HfVAl6 (P4/mmm); HSE06; K0: 121 GPa
Sc2Ni2Zn (Immm); HSE06; average DOS within approximately ±0.2 eV of the Fermi level: 0.473 states/eV per atom
AgSSeY (Cm); PET-OMAD-S (machine-learned potential); formation energy: -1.28 eV/atom
Ag3Pd (Pm-3m); rev-vdW-DF2; softest optical mode frequency at q = 0 (negative if unstable): 118.9 cm⁻¹
Rb2NaRhI2Br4 (C2/m); optB88-vdW (remark: doubtful); hole effective mass (harmonic mean over directions): 3.009 m₀
AlAsIn₂N₂ (P3m1), lattice parameters set to In₂AlN₂P values; r²SCAN; avg. NN distance rNN: 2.095 Å; average of the 4 shortest interatomic distances from the As site: 2.452 Å
CaCuRuGe2 (I-4m2); PET-OMat-S (machine-learned potential); softest optical mode frequency at q = 0 (negative if unstable): 110.4 cm⁻¹
YPdP (P63/mmc), +3% biaxial strain in the (0001) plane, other dimensions held; LDA (remark: doubtful: the average over energy may be far from the value at the Fermi level itself, and can even change the other way); average DOS within approximately ±0.2 eV of the Fermi level: 0.362 states/eV per atom
Au₂GeMg₂Si₃Sr₂ (C2); r²SCAN; cell volume per atom: 20.8 Å³/atom
Gd₃O₁₂Sc₃Te (R3); HISS; computed band-gap energy: 6.19 eV
ordered Mg₀.₅Zn₀.₅O (P-6m2), at 2 gigapascals; r²SCAN; a-axis lattice constant: 3.457 Å; cell parameter along the c axis: 4.256 Å; ρ: 4.587 g cm⁻³; avg. NN distance rNN: 1.996 Å; shortest O nearest-neighbour distance: 1.996 Å; largest O–ligand distance in the first coordination shell: 2.128 Å
AgAu₃Mg₂Y₂ (I4mm); PET-MAD-S 1.6 (machine-learned potential); softest optical mode frequency at q = 0 (negative if unstable): 29.00 cm⁻¹